| Compound | System | Method | Remark | Result |
|---|---|---|---|---|
| breakdown of CHCCHCC already adsorbed on ruthenium (0001) into CCHCC* and CH* | - | RPBE//rev-vdW-DF2 | - | activation barrier from the adsorbed reactant 1.24 eV |
| reaction Ti(CH3)2(Cp)* → Ti(CH3)(Cp)* + CH3* on C49-TiSi2(021) | - | non-spin-polarized r2SCAN+rVV10//rev-vdW-DF2 | the same calculation in rev-vdW-DF2 missed its lab check; these minima needn't be the lowest | forward barrier from the local minimum just before the transition state 0.269 eV; reverse barrier from the local minimum just after the transition state 0.670 eV |
| isolated slab with 2 metal-atom layers built from bulk antipolar Pbca ZrO₂ in the (100) orientation | pristine surface, indexed using lattice parameters 10.1, 5.3 and 5.1 Å | r2SCAN+rVV10 | not checked against measurements | surface energy (mean of both faces) 1.9 J/m2; energy relative to the bulk monoclinic (P21/c) phase 1647.9 meV per cation; energy of the crystal that it was cut from relative to the bulk monoclinic (P21/c) phase 21.0 meV per cation; magnitude of the difference between its faces' vacuum levels 0.00 eV |
| aqueous conversion of [Ru(C5H8NO2)(H2O)4]²⁺ (octahedral, doublet, ligand bound by 1 amine N and 1 carboxyl O) to [Ru(C5H9NO2)(OH)(H2O)4]²⁺ (octahedral, doublet, ligand bound by 1 carboxyl O, protonated at amine N) | balanced by liquid water; ligand, in any protonation state: L-prolinate | ωB97M-V/SMD//B3LYP-D4 with 12 explicit outer waters and a learned potential's vibrations | not checked against measurements; unsure by about 10 kJ/mol | standard Gibbs energy change at 25 °C 28.0 kJ/mol |